Compound, Functional, Remark, Result
the reaction Mo(cyclo[CCHCHCHCH])* → Mo* + cyclo[CCHCHCHCH]* on Mo(110), rev-vdW-DF2, the saddle has no imaginary mode on a rigid slab, "Mo-C bond length in the transition state (breaking bond) 3.01 Å; q_ads(TS), net Bader charge -0.97 e; zero-point energy contribution to the forward activation barrier 0.05 eV"
reaction Mo(CH3NCH2)(N(CH3)2)3* → Mo(N(CH3)2)3* + CH3NCH2* on Si-terminated Mo3Si(110), rev-vdW-DF2, -, "Mo-C bond length in the transition state (breaking bond) 3.26 Å; magnitude of the TS imaginary frequency with the slab atoms held fixed 94 cm⁻¹; q_ads(TS), net Bader charge -1.29 e; zero-point energy contribution to the forward activation barrier 0.01 eV"